DFT results

full-Heusler Fe<sub>2</sub>TiGe (Fm-3m, no. 225) (compare: mixture) was studied in LDA against the same mixture relaxed again, where its energy in LDA above the mixture of its competing phases equals -123 meV per atom.

BaHgS2 (I4/mcm) was studied in DD-r²SCANH with spin-orbit coupling, where its theoretical band gap equals 3.0 eV.

Within DFT (r2SCAN), a (010)-oriented surface of Cu<sub>4</sub>CdZnGe<sub>2</sub>O<sub>8</sub> (P2/c, no. 13) is found to have a surface energy of 0.7 J/m².

Within r²SCAN0, LiMg<sub>7</sub>(IO<sub>4</sub>)(SO<sub>4</sub>)<sub>7</sub> (P1, no. 1) is found to have an energy of formation of -2.0 eV per atom.

Within DFT (r2SCAN), Ge<sub>2</sub>Ir<sub>4</sub>O<sub>3</sub> (P-1, no. 2) (treated as non-magnetic) is found to have a density of 12.29 g/cm³, a cohesive energy of 5.75 eV/atom and a states at Fermi level of 0.425 per eV per atom.

Within DFT (r2SCAN), a (10-12)-oriented surface of HfTaN<sub>2</sub> (P6<sub>3</sub>/mmc, no. 194) is found to have a work function of 3.5 eV.

As measured, PbAs2O6 (P-31m) has a density of 6.42 g/cm³ (288 K). PbAs<sub>2</sub>O<sub>6</sub> (P-31m, no. 162) was studied in DFT (r2SCAN), where its density equals 6.57 g/cm³, its energy above competing phases equals -67 meV/atom and its cohesive energy equals 4.24 eV/atom.

Within the study of adsorption in HSE06 (starting from r²SCAN+rVV10's structures), a (100)-oriented surface of ordered TaGa<sub>2.5</sub>Al<sub>0.5</sub> (P2<sub>1</sub>, no. 4) is found to have an adsorption energy of C by HSE06 of 2.88 eV.

Sc<sub>2</sub>CuAgSn<sub>2</sub> (P-4m2, no. 115) was studied in DFT (r2SCAN), where its energy of formation equals -0.5 eV per atom.

Within hybrid DFT (HSE06), Cu<sub>2</sub>SiO<sub>3</sub> (P6<sub>3</sub>/mmc, no. 194) is found to have a theoretical least direct gap of 3.73 eV, a density of 2.59 g/cm³ and an energy above competing phases of 62 meV/atom.

Within HSE06 (on a learned potential's structures, which DFT didn't relax again where its forces were small, with any size correction from that potential's own relaxations, and in HSE06's lattice), GaCrV<sub>2</sub>O<sub>6</sub> (R3, no. 146) (ion: Cu, by: interstitial, directions: 1) (remark: here with no correction for the supercell's size) is found to have a migration barrier for interstitial Cu along the easiest path, by HSE06 of 2.19 eV.

YHO (yttrium hydride oxide) (Pnma, no. 62) was studied in DFT (r2SCAN), where its energy of formation equals -2.5 eV per atom.